At the r2SCAN meta-GGA level, CsRb3Cd2Pb2 [Pm] shows an electron effective mass mn* (density of states) of 0.44 mₑ, an effective conduction band density of states (300 K) of 7.4e+18 cm^-3, a spacing of the two lowest CBs of 0.21 eV, a mh* of 1.5 mₑ, a m*_DOS,h of 2.3 mₑ and an effective density of states in the valence band at 300 K of 8.8e+19 cm^-3. According to r2SCAN meta-GGA, FrTa(PO4)2 [C2/m] has an electron effective mass mn* (density of states) of 2.0 mₑ, an effective conduction band density of states (300 K) of 7.2e+19 cm^-3, a spacing of the two lowest CBs of 0.15 eV, a mh* of 4.9 mₑ, a m*_DOS,h of 5.4 mₑ and an effective density of states in the valence band at 300 K of 3.2e+20 cm^-3.